Calculated properties

r2SCAN meta-GGA gives a 2D sheet of Cr2ICl5 (remark: doubtful: it includes the strain energy of another functional's geometry) a mixing enthalpy ΔH_mix with respect to CrCl3 and CrI3 in the same 2D structure of 13.13 meV/atom.